PBE+D3(BJ) gives trigonal ZrTe₂ (P3̄m1) (-0.75% biaxial strain parallel to (0001)) a length of lattice vector a of 3.846 Å, a c of 6.566 Å, a crystallographic density Dx of 6.838 g/cm^3, an average nearest-neighbor distance ⟨dNN⟩ of 2.883 Å, a minimum distance from Zr to its nearest neighbors of 2.883 Å and a d_max from Zr to its first coordination shell of 2.883 Å. As measured, unstrained ZrTe2 (P-3m1) has a density of 6.38 g/cm³. As measured, unstrained ZrTe2 (hexagonal, P-3m1) has a = 3.952, c = 6.66 Å. LDA gives cubic MnZn₃ (Pm3̄m) (remark: not the ground state) a K0 of 120 GPa.